{"compound": "MgCdSTe", "space_group": "I212121", "system": "Cl dopant on a S site, 1 out of 8", "method": "mBEEF", "remark": "doubtful: it includes the strain energy of another functional's geometry", "substitutional energy [eV]": 0.75}
{"compound": "B2 MnPd", "space_group": "Pm-3m", "system": "Pb substituting for Mn, 1 in 16", "method": "PET-OMat-S (machine-learned potential)", "substitutional energy [eV]": 0.32}
{"compound": "LiNbO3-type zinc metatitanate", "system": "Pb dopant on a Ti site, 1 out of 8", "method": "r2SCAN+rVV10", "substitutional energy [eV]": 7.49}
{"compound": "rhombohedral graphite (C)", "space_group": "R-3m", "system": "S substituting for C, 1 in 50", "method": "DFT (LDA)", "remark": "doubtful: it includes the strain energy of another functional's geometry", "substitutional energy [eV]": 3.60}
{"compound": "Cd4Hg3S5Se2", "space_group": "Cm", "system": "As dopant on a S site (site 4 of 5), 1 out of 15", "method": "AM05", "remark": "doubtful: it includes the strain energy of another functional's geometry", "substitutional energy [eV]": 1.59}
{"compound": "Pb8SSe6Te", "space_group": "Cmmm", "system": "Sb dopant on a Se site (site 2 of 2), 1 out of 12", "method": "DFT-PBEsol", "substitutional energy [eV]": 1.75}
{"compound": "ScHfZr6", "space_group": "P-6m2", "system": "W dopant on a Zr site (site 1 of 2), 1 out of 18", "method": "DFT-PBEsol", "substitutional energy [eV]": 1.24}
{"compound": "LaCrS3", "space_group": "Pnma", "system": "Sb dopant on a S site (next to 2 Cr), 1 out of 24", "method": "WC", "remark": "doubtful: it includes the strain energy of another functional's geometry", "substitutional energy [eV]": 2.92}
{"compound": "RbCu2Br3", "space_group": "Cmcm", "system": "Se substituting for Br (4-fold site), 1 in 12", "method": "DFT-PBEsol", "substitutional energy [eV]": 0.65}
{"compound": "NaCl-type cadmium selenide", "system": "Sr dopant on a Cd site, 1 out of 16", "method": "DFT-r2SCAN", "substitutional energy [eV]": -3.17}
{"compound": "CdZnSeTe", "space_group": "Pmn21", "system": "In dopant on a Zn site, 1 out of 8", "method": "optPBE-vdW", "remark": "doubtful: it includes the strain energy of another functional's geometry", "substitutional energy [eV]": 0.91}
{"compound": "CuInO3", "space_group": "R3m", "system": "Cl dopant on an O site (site 3 of 3), 1 out of 21", "method": "SevenNet-l3i5 (machine-learned potential)", "substitutional energy [eV]": 1.11}
{"compound": "AuCu3", "space_group": "P63/mmc", "system": "Mn dopant on a Cu site, 1 out of 18", "method": "PET-OMat-S (machine-learned potential)", "substitutional energy [eV]": 0.12}
{"compound": "Zn3STe2", "space_group": "C222", "system": "Ag substituting for Zn (next to 4 Te), 1 in 12", "method": "DFT-HSE06", "remark": "doubtful: it includes the strain energy of another functional's geometry", "substitutional energy [eV]": 1.36}
{"compound": "hafnium disilicide", "space_group": "C2/c", "system": "Ga dopant on a Si site (next to 4 Hf and 4 Si), 1 out of 20", "method": "DFT-r2SCAN", "substitutional energy [eV]": -0.12}
{"compound": "Pd2In3", "space_group": "P-3m1", "system": "Y substituting for Pd, 1 in 18", "method": "DFT-r2SCAN", "substitutional energy [eV]": 1.92}
{"compound": "layered lithium trititanate", "system": "In dopant on a Ti site (site 3 of 3), 1 out of 12", "method": "DFT-r2SCAN", "substitutional energy [eV]": 7.21}
{"compound": "BaSrAg2P2", "space_group": "P-3m1", "system": "Te dopant on a P site, 1 out of 8", "method": "DFT-HSE06", "remark": "doubtful: it includes the strain energy of another functional's geometry", "substitutional energy [eV]": 0.05}
{"compound": "Ni8AgCu4Sn3", "space_group": "Pmmm", "system": "Ga dopant on a Ni site (next to 2 Ag, 4 Cu, 4 Ni and 2 Sn), 1 out of 16", "method": "r2SCAN+rVV10", "substitutional energy [eV]": 0.08}
{"compound": "Ta2PdS6", "space_group": "C2/m", "system": "C dopant on a S site (site 3 of 3), 1 out of 18", "method": "rVV10", "substitutional energy [eV]": 3.92}
{"compound": "Sr2Zn2GeSn", "space_group": "P-6m2", "system": "Si dopant on a Ge site, 1 out of 4", "method": "DFT-PBEsol", "substitutional energy [eV]": 0.34}
{"compound": "HfNi2Si2", "space_group": "P4/nmm", "system": "Zr dopant on a Hf site, 1 out of 8", "method": "r2SCAN+SOC", "substitutional energy [eV]": -0.32}
{"compound": "Ba2ScAsO6", "space_group": "Fm-3m", "system": "P substituting for As, 1 in 4", "method": "DFT-PBEsol", "substitutional energy [eV]": -1.81}
{"compound": "2H-elemental silver", "system": "Nb at a substitutional site, 1 out of 36", "method": "DFT-HSE06", "substitutional energy [eV]": 2.39}
{"compound": "Ti4Ir7Si6", "space_group": "Im-3m", "system": "Ta substituting for Ti, 1 in 8", "method": "DFT (LDA)", "remark": "doubtful: it includes the strain energy of another functional's geometry", "substitutional energy [eV]": 1.34}
{"compound": "G-phase MnAl12", "system": "Ag dopant on a Mn site, 1 out of 4", "method": "DFT-PBEsol", "remark": "doubtful", "substitutional energy [eV]": 1.97}
{"compound": "IrSn", "space_group": "P-3m1", "system": "Ni dopant on a Sn site, 1 out of 18", "method": "DFT-PBEsol", "remark": "doubtful", "substitutional energy [eV]": 2.70}
{"compound": "alpha-sodium trioxovanadate(V)", "space_group": "C2/c", "system": "N dopant on an O site (2-fold site), 1 out of 24", "method": "vdW-DF2", "remark": "doubtful: it includes the strain energy of another functional's geometry", "substitutional energy [eV]": 4.58}
{"compound": "GeCu2O4", "space_group": "C2/c", "system": "Pb dopant on a Ge site, 1 out of 4", "method": "DFT-HSE06", "remark": "doubtful: it includes the strain energy of another functional's geometry", "substitutional energy [eV]": 3.41}
{"compound": "TaCoTe2", "space_group": "P21/c", "system": "P dopant on a Te site (5-fold site), 1 out of 16", "method": "r2SCAN+D3(BJ)", "substitutional energy [eV]": -0.32}
{"compound": "Ba2Ag4InSn3", "space_group": "C222", "system": "Cd dopant on a Sn site (5-fold site), 1 out of 9", "method": "DFT-HSE06", "substitutional energy [eV]": 0.37}
{"compound": "defect stannite zinc gallium selenide", "system": "Ge dopant on a Ga site, 1 out of 10", "method": "optB88-vdW", "remark": "doubtful: it includes the strain energy of another functional's geometry", "substitutional energy [eV]": 1.58}